Q: What does PBEsol + Landauer transport give for grain-boundary Ru in fcc Cu (Σ13 symmetric tilt, plane (510), axis [001]) (substitutional solute on the Cu site, 1.02 atoms nm⁻²) (remark: the same calculation in r2SCAN missed its lab check on pure metals' clean boundaries; what a magnetic solute adds depends strongly on the functional; the functionals differ on the solute's moment; may not be converged; its magnetic state is unsure)?
A: The segregation-induced change in GB specific resistance is 0.15 fΩ m², the area-specific resistance is 0.261 fΩ m², the mean electron reflection probability is 22.8 % and the Landauer G/A is 0.8739 ×10¹⁵ S/m².

Q: What does r²SCAN + Landauer transport give for S solute at the Σ9 (114)[1-10] STGB in fcc Rh (substitutional solute on the Rh site, 0.82 atoms nm⁻²) (remark: this method missed its lab check on pure metals' clean boundaries; may not be converged)?
A: The segregation-induced change in GB specific resistance is 0.049 fΩ m², the area-specific resistance is 0.458 fΩ m², the mean electron reflection probability is 52.1 % and the Landauer G/A is 1.137 ×10¹⁵ S/m².